DFT results

At the r²SCAN level, V$_2$Be$_3$Ge in P6$_3$/mmc (spin-unpolarized) shows a heat of formation of -0.34 eV atom⁻¹.